Crystal & Space group & System & Functional & Remark & Result \\
\hline
monoclinic ZrO₂ & - & Wᵢ defect & DFT-r2SCAN & - & Bader charge on W for defect charge state q = -1 0.87 e; Bader charge on W for defect charge state q = -2 0.61 e \\
rhombohedral Bi₂Te₃ & R-3m & Wᵢ defect & r2SCAN+rVV10 & - & Bader charge on W for defect charge state q = +3 0.87 e; Bader charge on W for defect charge state q = +2 0.77 e; Bader charge on W for defect charge state q = 0 0.47 e \\
orthorhombic Sb₂Se₃ & - & Wᵢ defect & r2SCAN+rVV10 & this charge state isn't settled & Bader charge on W for defect charge state q = -4 0.63 e \\
W(110) with an adatom & - & added W atom (originally bonded to 4 W) carrying 6 CO, 1.77 nm² cell & r2SCAN+rVV10 & a state may be metastable & Bader charge q of the tungsten atom 1.55 e; total Bader charge of the ligands -4.90 e; distance the W atom is displaced outwards 0.63 Å; minimum W-surface bond length 2.83 Å; number of remaining W–surface bonds 3 \\